crystal & symmetry & system & method & result \\
\hline
HfSnS$_{3}$Se & Cm & -2.4% uniaxial strain along [010] & DFT-LDA & DOS near E$_{F}$ (about ±0.2 eV) 0.161 states/eV per atom \\
RuIrO4 & Cmmm & +1% uniaxial strain along [010] & rSCAN & DOS near E$_{F}$ (about ±0.2 eV) 0.448 states/eV per atom; strain energy per atom 1.281 meV per atom; longitudinal stress in uniaxial tension (+) or compression (−) 4.357 GPa \\